Simulation summary

Within HSE03, the (010) surface of Cu2CdGeS3Se in Cm (3.9 Å film) is found to have an electron affinity (EA) of 3.7 eV.
Within DFT-HSE06, a (100)-oriented surface of F2Ra2Te in I4/mmm (4.4 Å slab) is found to have an electron affinity (EA) of 1.5 eV.
Within optB88-vdW, a (11-20)-oriented surface of Al4N3P in P3m1 (6.5 Å slab) is found to have an electron affinity (EA) of 3.6 eV.
A (110)-oriented surface of AlGaIn2Se6 in C2/c (8.7 Å slab) was studied in DFT-PBEsol, where its electron affinity (EA) equals 4.5 eV.
Within DFT-r2SCAN, a (110)-oriented surface of SScSe in P-1 (11.5 Å slab) is found to have an electron affinity (EA) of 4.6 eV.
A (100)-oriented surface of Br2Cl4Rb2Ti in I4/mmm (10.7 Å slab) was studied in r2SCAN+D3(BJ)-ATM, where its electron affinity (EA) equals 4.9 eV.
Within DFT-PBEsol, a (11-20)-oriented surface of trigonal lithium hexafluorozirconate (7.5 Å slab) is found to have an electron affinity (EA) of 3.5 eV.
Within BEEF-vdW, the (11-20) surface of CaMg5P4 in P-3m1 (4.2 Å film) is found to have an electron affinity (EA) of 3.4 eV.
A thin (110)-oriented layer of magnesium acetylide (roughly 14 Å in thickness, outermost C sites occupied by Ge) was studied in DFT-r2SCAN, where its electron affinity (EA) equals 3.9 eV.
Within DFT-r2SCAN, the (110) surface of Ga4SiO8 in C2/m (8.5 Å film) is found to have an electron affinity (EA) of 4.9 eV.
A (100)-oriented surface of CsGaH4 in Pnma (14.8 Å slab) was studied in DFT-r2SCAN, where its electron affinity (EA) equals 1.2 eV.
Within TASK, a two-dimensional crystal of scandium tantalate in P2/m (1-layer) is found to have an electron affinity (EA) of 3.6 eV.
A (010)-oriented surface of BiIn3Se in P2_1/m (8.9 Å slab) was studied in DFT-PBEsol, where its electron affinity (EA) equals 4.1 eV.
A substitutional oxygen impurity at the fluorine site (site 2 of 6) in a sheet of Bi2F12Zn (8.33% O doping) was studied in r2SCAN+D3(BJ), where its electron affinity (EA) equals 8.4 eV.
A (101)-oriented surface of sodium alanate in I4_1/a (13.5 Å slab) was studied in r2SCAN+D3(BJ)-ATM, where its electron affinity (EA) equals 0.7 eV.
Within DFT-r2SCAN, a (100)-oriented surface of Ag2AuSe4Si in I-42m (11.5 Å slab) is found to have an electron affinity (EA) of 5.8 eV.